r2SCAN+rVV10 run on SrTiO₃ (perovskite, 8 f.u. cell, 3 Nd in place of Sr, 3 Al in place of Ti), one quasi-random realization, no residual stress (remark: not checked against measurements) finished: energy relative to 0.625 perovskite SrTiO3 + 0.375 perovskite NdAlO3 = 79.8 meV per formula unit